DFT results

| formula | space group | case | method | remark | top optical phonon [cm⁻¹] |
|---|---|---|---|---|---|
| orthorhombic chlorogermane | No. 36 | at a pressure of 4 GPa | PET-OMAD-S+D3(BJ) (machine-learned potential) | without LO-TO splitting | 2164 |
| CuAu-ordered Ga₂PAs | No. 115 | +2% (001) biaxial strain, out-of-plane dimension fixed | PBEsol | without LO-TO splitting | 326 |
| monoclinic Ba3 Ir1 O6 | No. 12 | - | MACE-MPA-0 (machine-learned potential) | without LO-TO splitting | 657 |
| trigonal Pb2 Pt2 Zn1 | No. 164 | - | PBEsol | without LO-TO splitting | 204 |
| tetragonal cadmium gallate | No. 111 | - | MACE-MPA-0 (machine-learned potential) | without LO-TO splitting | 618 |
| ScMnPd6 | P4/mmm | - | PET-OMat-S (machine-learned potential) | without LO-TO splitting | 206 |
| UGeS | I4/mmm | - | MACE-MPA-0 (machine-learned potential) | without LO-TO splitting | 255 |
| TiZrTaSe6 | P3m1 | - | rVV10 | without LO-TO splitting | 278 |
| C3H9In | P42/n | at 4.5 GPa | rVV10 | without LO-TO splitting | 3147 |
| LaH2I | R-3m | - | rev-vdW-DF2 | without LO-TO splitting | 1045 |
| tetragonal F2 Ga1 H4 Y1 | No. 139 | - | SevenNet-0 (machine-learned potential) | without LO-TO splitting | 2197 |
| tetragonal Ru5 Si4 Ta1 | No. 123 | - | MACE-MPA-0 (machine-learned potential) | without LO-TO splitting | 412 |